Crystal	Symmetry	Case	Method	Theoretical lowest direct band-gap energy E_dir [eV]
SiI3	C2/m	on the lattice of SiBr3	LDA	2.225
triclinic Si₂As₃PO₁₄	P1	under biaxial strain of +2% in the (001) plane, other dimensions fixed	HSE06@PBE	4.325
hexagonal CsBa₂AsCl₂	P6̄m2	under uniaxial strain of +0.75% in the [112̄0] direction	GW (G0W0@PBE)	1.761
tetragonal Pb₃ZrTi₂O₉	P4mm	under uniaxial strain of +0.8% in the [001] direction	PBE0	4.601